Simulation summary

Calculations on orthorhombic ordered AlP0.8Sb0.2 in Imm2 with DFT (PBEsol) yield a softest optical mode frequency at q = 0 (negative if unstable) of 65.06 cm⁻¹, an isotropic average of the lattice thermal conductivity tensor at 300 K of 24.48 W m-1 K-1 and a Tr(κ_L)/3 at 300 K with zero isotopic mass variance of 24.67 W m-1 K-1.
Calculations on Ti2RhNi in P4/mmm with DFT (r2SCAN) yield a θ_D^el of 351.7 K.
With HISS, we obtain for rhombohedral ordered Ga0.2Al0.8As0.2Sb0.8 in R3m a calculated bandgap of 0.75 eV.
Calculations on monoclinic BiCuAg in C2/m with DFT (r2SCAN) yield a mean atomic volume of 21.8 Å³/atom.
Calculations on monoclinic W2MoN3 in Cm with HISS+SOC yield a DOS within ~0.2 eV of E_F of 0.412 states/eV per atom.
With DFT (r2SCAN), we obtain for trigonal Cd4Mg2S3Se3 in P3m1 ((0001) in-plane biaxial strain of -1%) a (0001) out-of-plane strain of 0.907 %.
With hybrid DFT (HSE06), we obtain for GaIn2As2Sb in P3m1 a formation energy per atom of -0.27 eV/atom.
With DFT (r2SCAN), we obtain for ScNbV4 in F-43m a formation energy per atom of 0.15 eV/atom.
With r2SCAN+D4, we obtain for hexagonal AgNaF2 in P63/mmc a softest optical mode frequency at q = 0 (negative if unstable) of 51.88 cm⁻¹, an ε_∞ (isotropic average) of 2.693, a polarization-averaged long-wavelength refractive index of 1.641 and an optical anisotropy Δn (n_e − n_o) of -0.079.
Calculations on monoclinic SnGaAg2Sr in C2 with optPBE-vdW yield a calculated bandgap of 0.00 eV.
With HISS+SOC, we obtain for cubic Zn4PdSr in F-43m a calculated bandgap of 0.00 eV.
Calculations on anti-CdI2-type tantalum hemicarbide with AM05 yield a DOS within ~0.2 eV of E_F of 0.240 states/eV per atom.
With hybrid DFT (HSE06), we obtain for MgCdSi2P4 in I-4 (remark: without LO-TO splitting) a highest phonon wavenumber at q = 0 (without LO–TO splitting) of 492 cm⁻¹.
With DFT (r2SCAN), we obtain for ScZrTaO6 in P42nm a unit-cell parameter a of 4.799 Å, a c-axis length of 9.518 Å, a mass density of 6.258 g/cc and a mean nearest-neighbour (NN) spacing of 2.015 Å.
Experiment gives CdO (Fm-3m) a smallest direct gap of 2.29 eV (polycrystal, optical, degenerate n-type, annealed at 1000 C, Burstein-shifted, photocurrent spectroscopy). Calculations on hexagonal CdO (cadmium oxide) in P63mc with DFT (r2SCAN) (remark: doubtful: the gap is so narrow that the bands may be crossed or inverted) yield a calculated minimum direct band gap of 0.071 eV.
With DFT (LDA), we obtain for orthorhombic B3P2N in Cmcm a bulk modulus of 92 GPa.
With DFT (r2SCAN), we obtain for tetragonal Ni2PdTiGe2 in P4mm (remark: without LO-TO splitting) a highest phonon wavenumber at q = 0 (without LO–TO splitting) of 288 cm⁻¹.
With DFT (LDA), we obtain for hexagonal Ni2W in P6/mmm a softest optical mode frequency at q = 0 (negative if unstable) of 107.6 cm⁻¹.
Calculations on monoclinic CdTlNaTe2 in C2/m with hybrid DFT (HSE06) yield a calculated minimum direct band gap of 1.712 eV.
With DFT (PBEsol), we obtain for hexagonal LiGeN in P63mc (remark: without LO-TO splitting) a highest phonon wavenumber at q = 0 (without LO–TO splitting) of 636 cm⁻¹.
With SCAN, we obtain for tetragonal CdIrCa2C in P4/mmm a formation energy per atom of -0.40 eV/atom.
Calculations on GaAl7Sb8 in P3m1 with TASK yield a calculated bandgap of 1.35 eV.
With r2SCAN+rVV10, we obtain for In4AsPBi2 in I-4 (+0.75% biaxial strain in the (001) plane) a calculated bandgap of 0.00 eV.
When SiC (F-43m) is measured, the band gap is 2.3 eV (β (cubic, 3C)). With WC, we obtain for beta-silicon carbide a calculated bandgap of 1.27 eV.
Calculations on tetragonal ordered Na1.5Li0.5Te in P-4m2 with PBEsol on HSE06 bands+SOC yield an isotropically averaged electron mobility μ_e at 300 K of 107.0 cm²/(V s), an electron mobility perpendicular to the c axis at 300 K of 104.6 cm²/(V s) and an electron mobility parallel to c at 300 K of 111.6 cm²/(V s).
Calculations on tetragonal ordered RuGe0.2Si0.8 in P4/mmm with DFT (r2SCAN) (remark: doubtful: the k-mesh, or the interpolation on it, may be too coarse) yield a DOS within ~0.2 eV of E_F of 0.096 states/eV per atom.
Calculations on monoclinic ordered ScAl0.5In0.5O3 in P21/c with DFT (r2SCAN) yield a formation energy per atom of -3.13 eV/atom.
Experimentally, unstrained FeNi3 (Cu3Au type (L1_2), Pm-3m) has an ordered moment of 2.97 μB (for Fe, 298 K, neutron diffraction and magnetization). With DFT (PBEsol), we obtain for L12 FeNi3 in Pm-3m ((001) in-plane biaxial strain of -1.2%) a DOS within ~0.2 eV of E_F of 0.741 states/eV per atom, an average Fermi velocity of 2.965 10⁵ m/s, a spin polarisation near the Fermi level of -57.83 %, a maximum atom-resolved spin moment of 2.854 μB, an E_strain of 2.874 meV per atom and a direction-averaged in-plane stress σ_ip (positive for tension) of -3.886 GPa.
Calculations on tetragonal Tl2SBr5Cl in I4mm with DFT (LDA) (remark: doubtful: the cell and its end members may not have kept one structure) yield a ΔH_mix relative to Tl2SCl6 (Fm-3m) and Tl2SBr6 (Fm-3m) of 2.516 meV per atom.
Calculations on trigonal Zn2MgS3 in P3m1 (at 2 GPa) with DFT (PBEsol) yield a mean atomic volume of 19.7 Å³/atom.
Calculations on tetragonal InNaRb2F6 in I4/m with HSE06+BSE yield an exciton binding energy (lowest direct state) of 2.135 eV, a photon energy of the first optically allowed exciton resonance of 6.055 eV and an index of refraction n at a wavelength of 589 nm accounting for electron-hole attraction of 1.522.
Calculations on trigonal ZnCdMgO3 in P3m1 with DFT (r2SCAN) yield a m_e* of 0.23 m0.